Calculated properties

| Crystal | Space group | Method | Result |
|---|---|---|---|
| Sn8Ru3Co | P422 | DFT-r2SCAN | electronic density of states near the Fermi level (within about 0.4 eV) 0.617 states/eV per atom |
| Ga2AlCo2Ir | I4mm | HSE03 | electronic density of states near the Fermi level (within about 0.4 eV) 0.317 states/eV per atom; DOS spin polarization near EF -33.53 %; largest single-site spin moment (m_max) 1.333 μB |